First-principles data

[WC] Ba2FeAgO6 (Fm-3m) (remark: not the ground state): energy of formation = -1.72 eV/atom